{"formula": "WPt3", "sg": "R-3m", "xc": "HISS", "calculated band-gap energy [eV]": 0.00}
{"formula": "KHCl2", "sg": "R-3m", "xc": "HSE", "calculated Eg (direct) [eV]": 6.762, "hole effective mass (harmonic mean over directions) [mₑ]": 1.874}
{"formula": "post-perovskite magnesium metasilicate", "case": "ε_biax = -1% in the (001) plane", "xc": "HSE06+BSE", "R at 589 nm [%]": 8.645, "refractive index n (λ = 589 nm)": 1.833, "experiment": "unstrained MgSiO3 (enstatite (orthorhombic)): refractive index 1.65 (at 589 nm, single value)"}
{"formula": "Nb3Cr", "sg": "P4/mmm", "xc": "r²SCAN", "calculated band-gap energy [eV]": 0.00}
{"formula": "Pb2CdSnS4", "sg": "R3m", "xc": "PET-MAD-S 1.6 (machine-learned potential)", "Hill-averaged shear modulus GH [GPa]": 21.41, "Young's modulus (Voigt–Reuss–Hill average) [GPa]": 57.40, "stiffness matrix element C11 [GPa]": 82.24, "stiffness matrix element C12 [GPa]": 49.88, "stiffness matrix element C13 [GPa]": 46.83, "stiffness matrix element C33 [GPa]": 88.05}
{"formula": "Hf2TiPd2Ni2Sb4", "sg": "Pm", "case": "at 4 GPa", "xc": "r²SCAN", "longest Sb bond length in the first coordination shell [angstrom]": 3.063, "volumetric change [%]": -3.143}
{"formula": "NiVO4", "sg": "Imma", "case": "+2.4% biaxial strain in the (001) plane", "xc": "GGA-PBEsol", "net spin moment [μB/atom]": 0.04}
{"formula": "bcc hafnium metal", "xc": "rev-vdW-DF2", "electronic DOS in a window of about ±0.2 eV centered on the Fermi energy [states/eV per atom]": 1.873, "average electron speed at the Fermi level [10⁵ m/s]": 3.973}
{"formula": "Ti4C3", "sg": "R-3m", "xc": "r²SCAN", "volume per atom [A^3/atom]": 11.5}
{"formula": "Pd7Cd", "sg": "Fm-3m", "case": "+2.4% biaxial strain in the (110) plane, other dimensions held", "xc": "GGA-PBEsol", "electronic DOS in a window of about ±0.2 eV centered on the Fermi energy [states/eV per atom]": 1.509, "strain energy Es [meV atom⁻¹]": 20.73, "half-trace of the in-plane stress tensor (compression negative) [GPa]": 8.581}
{"formula": "CsH", "sg": "Pm-3m", "case": "+2% biaxial strain in the (111) plane", "xc": "GW (G0W0 from PBE)", "calculated band-gap energy [eV]": 4.41, "experiment": "CsH (Fm-3m): band gap 4.4 eV (at zero pressure)"}
{"formula": "WCo3", "sg": "P4/mmm", "xc": "rVV10+SOC", "net spin moment [μB/atom]": 0.86}